isolated Zn adatom at the A step of stepped Ir(111) (square microfacet) by r2SCAN+rVV10 (remark: this method missed its lab check on metal adatoms) → adsorption energy at the base of the step, with respect to an isolated atom (negative means binding) -3.264 eV
adsorbed Zn monomer at a type-B step (triangular microfacet) on Ru(0001) by PBEsol (remark: the same calculation in r2SCAN+rVV10 missed its lab check on metal adatoms) → adsorption energy at the base of the step, with respect to an isolated atom (negative means binding) -2.496 eV
Au/Rh(100), single adatom at a close-packed step by r2SCAN+rVV10 (remark: this method missed its lab check on metal adatoms; the program warned about an electronic state; the slab's magnetism may be an artefact) → adsorption energy at the base of the step, with respect to an isolated atom (negative means binding) -4.217 eV